At the PBEsol level, Cd<sub>2</sub>Y<sub>4</sub>Au<sub>4</sub>ZnAgIn<sub>6</sub> (space group No. 44) shows a density of states within about 0.4 eV of the Fermi level of 0.332 states/eV per atom.